DFT results

[r²SCAN+rVV10] rubidium potassium thallium telluride RbKTl2Te2 (space group P-3m1): mean Bader basin volume (Rb) = 28.8 Å³, mean Bader basin volume (K) = 21.7 Å³, mean Bader basin volume (Tl) = 33.7 Å³, mean Bader basin volume (Te) = 48.5 Å³
[r²SCAN+rVV10] francium americium chloride FrAmCl6 (space group R-3m): mean Bader basin volume (Fr) = 40.2 Å³, mean Bader basin volume (Am) = 16.6 Å³, mean Bader basin volume (Cl) = 33.2 Å³
[r²SCAN] CaIrIn intermetallic (space group Pnma): mean Bader basin volume (Ca) = 13.7 Å³, mean Bader basin volume (Ir) = 30.7 Å³, mean Bader basin volume (In) = 21.1 Å³
[r²SCAN+rVV10] calcium protactinium bromide CaPaBr6 (space group C2/m): mean Bader basin volume (Ca) = 13.8 Å³, mean Bader basin volume (Pa) = 20.7 Å³, mean Bader basin volume (Br) = 40.0 Å³